Computed values

According to r2SCAN+rVV10 with HSE06 band edges, P4mm BaTiO3(210) on Pm-3m CsBr(110) has a valence band offset of the film with respect to the substrate of 0.11 eV and a conduction band offset of the film with respect to the substrate of -2.18 eV.

According to r2SCAN+U, HgI6K2U (space group R3) has a principal EFG component Vzz at the Hg site of 0.71 ×10²¹ V/m², a Hg-site field-gradient asymmetry parameter of 0.00, a magnitude of CQ(Hg) of 6.62 MHz and a highest zero-field quadrupole resonance frequency of the Hg nuclei of 3.31 MHz.